First-principles data

Q: What does r²SCAN give for Ga$_3$Ta$_4$Zr$_2$C$_3$ in C2/c, #15?
A: The mean Bader basin volume V$_{Bader}$ of Zr is 13.8 Å³, the mean Bader basin volume V$_{Bader}$ of Ta is 14.0 Å³, the mean Bader basin volume V$_{Bader}$ of Ga is 19.9 Å³ and the mean Bader basin volume V$_{Bader}$ of C is 11.9 Å³.

Q: What does r²SCAN give for CdSr$_2$RbF$_8$ in Pmmm, #47?
A: The theoretical bandgap is 0.6 eV.

Task: estimate the r2SCAN+rVV10 result for DyTlTe$_2$ in R$\bar{3}$m, #166.
Answer: B/G 1.63, longitudinal elastic wave velocity (v$_l$) 2.95 km s⁻¹, transverse sound velocity 1.71 km s⁻¹, Debye velocity 1.90 km s⁻¹, Debye temperature θ$_D$ 175 K and minimum phonon thermal conductivity 0.34 W/m·K

Task: estimate the r2SCAN+U+rVV10 result for cobalt dioxide in C2/m, #12.
Answer: AFM ordering temperature (T$_N$) 45 K, mean-field transition temperature T$_{MF}$ 73 K, Curie–Weiss θ -90 K, magnon band width 41 meV, maximum magnon velocity v$_{max}$ 15 km s⁻¹ and spin-wave velocity along the slowest direction 4.9 km s⁻¹